formula & case & method & remark & Zr 3d5/2 XPS peak position on a binding-energy scale zeroed at the adsorbate-free surface's vacuum level and calibrated with one measured line [eV] \\
\hline
surface-hydroxylated m-ZrO$_2$($\bar{1}$11) (4.5 OH_br/nm²) & Zr atom (in C6H17N2OZr; bonded to 2 N and O, and to 2 O of the surface) of the adsorbed product of the step O-Zr(NEtMe)3* + H2O → O-Zr(NEtMe)2(OH)* + HNEtMe (earlier: Zr(NEtMe)4 binds at O-H and loses NEtMe as HNEtMe), adsorbed at an areal density of 0.75/nm² & PBEsol ΔSCF on r2SCAN+rVV10 geometries & its lab check passed, but had no case like this; its calibration, in a metal, may not carry over; the product may have lower forms; less sure for a transition metal in a compound & 185.31 \\